According to ωB97X-D3(BJ), gaseous P(NH2)(NHtBu)2⁺ (doublet, cation of: aminobis(tert-butylamino)phosphine) has a Hirshfeld charge on the P atom of 0.45 e, a Hirshfeld charge on the amido ligand of 0.12 e, a Hirshfeld charge on each tert-butylamido ligand of 0.22 e, a Hirshfeld spin population on the P atom of 0.47, a Hirshfeld spin population on the amido ligand of 0.14 and a Hirshfeld spin population on each tert-butylamido ligand of 0.20.